{"compound": "InGaAsSb", "space_group": "Pmm2, no. 25", "system": "(001)-plane biaxial strain: -1.2%", "method": "DFT (PBE)", "lowest optical phonon at the zone centre (negative if imaginary) [cm⁻¹]": 47.46}
{"compound": "Fe2CoPd2", "space_group": "I4mm, no. 107", "method": "PET-OMat-S (machine-learned potential)", "lowest optical phonon at the zone centre (negative if imaginary) [cm⁻¹]": 87.68}
{"compound": "HgSiO3", "space_group": "C2/m, no. 12", "method": "MACE-MPA-0+D3(BJ) (machine-learned potential)", "lowest optical phonon at the zone centre (negative if imaginary) [cm⁻¹]": 33.67}
{"compound": "Hf2MoN3", "space_group": "P-3m1, no. 164", "method": "PET-MAD-S 1.6 (machine-learned potential)", "lowest optical phonon at the zone centre (negative if imaginary) [cm⁻¹]": 96.18}
{"compound": "ZrBrCl", "space_group": "P4/nmm, no. 129", "system": "with the lattice vectors of TiBrCl", "method": "PET-OMat-S (machine-learned potential)", "lowest optical phonon at the zone centre (negative if imaginary) [cm⁻¹]": 115.8}
{"compound": "LiRuIn2", "space_group": "Fm-3m, no. 225", "method": "DFT (PBE)", "lowest optical phonon at the zone centre (negative if imaginary) [cm⁻¹]": 139.9}
{"compound": "Al2PAs", "space_group": "P3m1", "system": "+0.5% uniaxial strain along [11-20]", "method": "DFT-LDA", "lowest optical phonon at the zone centre (negative if imaginary) [cm⁻¹]": 49.02, "mean electronic relative permittivity": 8.865, "long-wavelength refractive index (mean over directions)": 2.978}
{"compound": "Ga2AlNAs2", "space_group": "Imm2, no. 44", "method": "MACE-MPA-0+D3(BJ) (machine-learned potential)", "remark": "doubtful: it relaxed to a cell whose proportions differ from the given one's by over 8%", "lowest optical phonon at the zone centre (negative if imaginary) [cm⁻¹]": 67.50}